DFT results

* NbRhCoAg (Pmmm, orthorhombic), (001) in-plane biaxial strain of +1%: r2SCAN lattice constant a 3.571 Å, b-axis length 4.059 Å, c-axis length 4.008 Å, theoretical density 10.37 g cm⁻³, avg. NN distance r_NN 2.684 Å, shortest bond length from Ag to its first coordination sphere 2.684 Å
* Pt3Pd (Cmmm, orthorhombic), uniaxial strain ε = +0.5% along [100]: PBEsol lattice constant a 5.566 Å, b-axis length 7.785 Å, c-axis length 2.753 Å, theoretical density 19.26 g cm⁻³, avg. NN distance r_NN 2.753 Å, shortest bond length from Pd to its first coordination sphere 2.753 Å